Calculated properties

clean (111) surface of Cu2O, C atom (in C13H17HfO; bonded to 3 C and Hf; one of 2 alike) of reacted Hf(MeCp)2Me(OMe) (split into C13H17HfO (on O) and CH3 (on Cu)), adsorbed at an areal density of 0.81/nm²; PBEsol ΔSCF on r2SCAN+rVV10 geometries (remark: its lab check passed, but had no case like this; another termination may be more stable; the surface is metastable, as it has a lower form; includes a rearrangement of the slab; other products may be lower; less sure, as electrons probably drifted into a level that the hole pulls down); C 1s BE (vs. E_vac of the adsorbate-free surface, one-point calibration to experiment): 290.12 eV
(101)-oriented α-cristobalite SiO2 with surface concentrations of 2.4 × 10¹⁴ OSi(CH3)3/cm² and 2.4 × 10¹⁴ OH/cm², C atom (in a molecule with no bond to the surface; bonded to 3 H and S) of intact adsorbed MeSO3H, adsorbed at an areal density of 0.61/nm²; r2SCAN ΔSCF on r2SCAN+rVV10 geometries (remark: its lab check passed, but had no case like this; one of several forms of this termination); C 1s BE (vs. E_vac of the adsorbate-free surface, one-point calibration to experiment): 290.90 eV
bare monoclinic HfO2(-111), C atom (bonded to H and 2 C; one of 4 alike) of intact adsorbed benzotriazole, coverage 0.76 per nm²; PBEsol ΔSCF on r2SCAN+rVV10 geometries (remark: its lab check passed, but had no case like this; at best metastable, as a reacted form is lower; less sure, as electrons probably drifted into a level that the hole pulls down); C 1s BE (vs. E_vac of the adsorbate-free surface, one-point calibration to experiment): 290.88 eV
clean amorphous Al2O3, C atom (bonded to 3 H and Al, and to Al of the surface) of intact adsorbed AlMe3, adsorbed at an areal density of 0.90/nm²; r2SCAN ΔSCF on r2SCAN+rVV10 geometries (remark: its lab check passed, but had no case like this; one small patch, and a learned potential made the glass; at best metastable, as a reacted form is lower); C 1s BE (vs. E_vac of the adsorbate-free surface, one-point calibration to experiment): 289.93 eV